AuYBaTeSe2 (Cmcm) by DFT-HSE06 → calculated band gap 1.56 eV
rhombohedral bismuth iron oxide (R3c) by DFT-HSE06 → calculated band gap 3.41 eV
MoN2 (R3m) by DFT-r2SCAN → calculated band gap 0.00 eV
SnZnMgSiAs4 (I-4) by DFT-HSE06 → calculated band gap 1.63 eV
Be2SnSiAs4 (I-4) by DFT-r2SCAN → calculated band gap 0.95 eV
Al2ZnNaN3 (Pmn21) by DFT-r2SCAN → calculated band gap 0.00 eV
WTh2SiN6 (R-3) by DFT-HSE06 → calculated band gap 1.55 eV
FeBiSiO5 (Cc) by r2SCANh → calculated band gap 2.96 eV
L12 Rh3Sc by DFT-r2SCAN → calculated band gap 0.00 eV
yttrium metaborate (YB3O6) (C2/c) by DFT-HSE06 → calculated band gap 7.49 eV
Ti2HfO5 (Cmc21) by r2SCAN+U → calculated band gap 1.51 eV
Mo2SnO6 (C2/c) by r2SCAN+U+rVV10 → calculated band gap 0.00 eV
LaMnNi2 (Cmcm) by DFT-r2SCAN → calculated band gap 0.00 eV
Cd3Be2O5 (Cmcm) by DFT-r2SCAN → calculated band gap 0.99 eV
InScSe3 (I41/amd) by r2SCAN+rVV10 → calculated band gap 1.23 eV
Sc2CuO4 (P-1) by DFT-r2SCAN → calculated band gap 1.69 eV